alpha-Sn (space group Fd-3m), neutral Cu interstitial, 32-atom cell, from the pure elements / r2SCAN (remark: doubtful: it includes the strain energy of another functional's geometry) / defect formation enthalpy ΔHf: 1.54 eV
cubic Si₄GeC₃ (space group P4̄3m), point defect As_Ge, 1 in 4 / r2SCAN / energy of substitution: -1.43 eV
wurtzite BP, (101̄0) surface, 5.5 Å film / HSE06@PBE / ionization potential: 5.91 eV
rhombohedral titanium tantalum niobium carbide (TiTa₂NbC₄) (space group R3m), point defect V_Ta⁰ (site 2 of 2), 32-atom cell, from the pure elements / r2SCAN / defect formation enthalpy ΔHf: 4.20 eV
nickel silicide (NiSi), (100) film, about 8 Å thick, with Al for the outermost Si / PBEsol / DOS near EF (about ±0.2 eV): 0.546 states/eV per atom
trigonal Fe-Ni compound Fe₂Ni (space group P3̄m1), (101̄0) surface, 13.5 Å film / LDA (remark: doubtful) / total magnetic moment per atom: 1.77 μB/atom
trigonal tin platinum sulfide (SnPtS₄) (space group P3m1), point defect Ta_Sn (site 1 of 2), 1 in 6 / LDA (remark: doubtful: it includes the strain energy of another functional's geometry) / energy of substitution: -1.77 eV
rhombohedral sodium lithium niobium oxide (NaLi₃Nb₄O₁₂) (space group R3) / rSCAN / electron effective mass: 1.52 m0